Simulation summary

* dibarium germanate (#40): r²SCAN+D3(BJ)-ATM ε_s 15.4
* Be2C3 (Pnnm): PBEsol ε_s 13.0
* Ga2Se3 (I41md): PBEsol ε_s 8.9
* Mg4Te2SSe (#25): r2SCAN ε_s 7.1
* Cd2Be2S3Se (R3m), -1.5% uniaxial strain along [1-100], other dimensions held: PBEsol ε_s 9.2
* wurtzite zinc telluride (#186), +2.4% biaxial strain in the (10-10) plane: r2SCAN ε_s 10.7; vs experiment: unstrained ZnTe (zincblende, F-43m): static permittivity 10.4
* CsKBi2O4 (#5): r²SCAN+D3(BJ) ε_s 14.5
* Al3InS2Se4 (P1): PBEsol ε_s 11.6
* InGaSe3 (#9): PBEsol (remark: doubtful) ε_s 12.8
* Ra2ZrSnO6 (#225), +1% biaxial strain in the (001) plane: PBEsol ε_s 25.9
* tetragonal strontium zirconium trioxide: r²SCAN+D3(BJ)-ATM ε_s 42.3; vs experiment: SrZrO3 (Pnma): static permittivity 38 (ceramic, 293 K, at 1 MHz)
* Ca3PbF8 (Pm-3m), +0.8% biaxial strain in the (001) plane: r2SCAN ε_s 10.5